Computed values

formula, space group, functional, remark, result
Pt2YCa, P4/mmm, PET-OMat-S (machine-learned potential), -, bulk modulus 77 GPa
BaAuIn5, P4/mmm, hybrid DFT (HSE06), -, calculated band gap 0.0 eV
Ti3CO8, P1, DFT (PBEsol), doubtful, mean electron effective mass 3.19 m_e
YClI2, C2/m, DFT (LDA), -, formation energy -2.0 eV/atom